Computed values

Formula; System; Method; Fraction of the orbital vacated by vertical ionization not spanned by the occupied free-atom shells [%]; r.m.s. radius of the orbital that loses an electron on vertical ionisation [Å]
gaseous Si(NMe2)2(OH); name: bis(dimethylamido)(hydroxo)silicon; ωB97M-V//ωB97X-D3(BJ); 5; 1.8